Simulation summary

Compound & Symmetry & Theory & Density [g/cm³] & Energy above competing phases [meV/atom] \\
\hline
FeRuTcO6 & C2 & r2SCAN+U & 6.23 & 56 \\